Computed values

DFT-PBE gives Mo$_{3}$FeN$_{4}$ (P2/m) an average volume per atom of 9.8 Å³ per atom.